{"formula": "TiZrHf2O8", "sg": "Cm, monoclinic", "case": "P = 2 GPa", "xc": "HSE06", "computed bandgap [eV]": 4.46}
{"formula": "WRb2Cl6", "sg": "Fm-3m, cubic", "xc": "GGA-PBE", "ρ_calc [g/cm^3]": 3.551, "mean nearest-neighbour distance [Å]": 2.659, "unit-cell edge length a [Å]": 10.20, "mean Rb-site bond distance (CN = 12) [Å]": 3.610, "observed": "a = 10 Å (K2PtCl6 type, X-ray powder diffraction)"}
{"formula": "L11 PtPd", "sg": "R-3m", "case": "-3% biaxial strain in the (0001) plane", "xc": "PET-OMat-S (machine-learned potential)", "E_strained − E_unstrained [meV atom⁻¹]": 31.68, "average of the two in-plane principal stresses (tension taken as positive) [GPa]": -11.82}
{"formula": "Ga2InN3", "sg": "C222_1, orthorhombic", "xc": "GGA-PBEsol", "heat of formation [eV atom⁻¹]": -0.35}
{"formula": "ScIn3O6", "sg": "R-3, rhombohedral", "case": "ordered, space group R-3, 50% unlike pairs", "xc": "GGA-PBEsol", "ρ_calc [g/cm^3]": 6.503, "mean nearest-neighbour distance [Å]": 2.097, "unit-cell edge length a [Å]": 5.448, "c [Å]": 28.93}
{"formula": "Na3Ni2F7", "sg": "I4/mmm", "xc": "PBE+U", "unit-cell edge length a [Å]": 3.979, "c [Å]": 19.66}
{"formula": "PbCsClBr2", "sg": "P4/mmm, tetragonal", "xc": "GGA-PBE", "heat of formation [eV atom⁻¹]": -1.45}
{"formula": "Pt6FeMn", "sg": "P4/mmm, tetragonal", "xc": "GGA-PBEsol", "magnetic moment [μ_B/atom]": 1.09}
{"formula": "Cu2Ir2MoW3", "sg": "Pm, monoclinic", "case": "(010) in-plane biaxial strain of +3%, no out-of-plane cell relaxation", "xc": "GGA-PBEsol", "average DOS within approximately ±0.2 eV of the Fermi level [states/eV per atom]": 0.764, "E_strained − E_unstrained [meV atom⁻¹]": 49.29, "average of the two in-plane principal stresses (tension taken as positive) [GPa]": 17.26}
{"formula": "Na3Cl2Br", "sg": "P-6m2", "case": "+1.5% biaxial strain in the (0001) plane", "xc": "GW (G0W0@PBE)", "computed direct gap Eg,dir [eV]": 6.519}
{"formula": "Mg2Cd2HgSe5", "sg": "R3m", "case": "on the lattice of Mg2Cd2HgS5", "xc": "GGA-PBEsol", "mean nearest-neighbour distance [Å]": 2.489, "mean Se-site bond distance (CN = 4) [Å]": 2.501}
{"formula": "GaAlZnSe4", "sg": "I-4, tetragonal", "xc": "HSEsol", "computed direct gap Eg,dir [eV]": 2.875}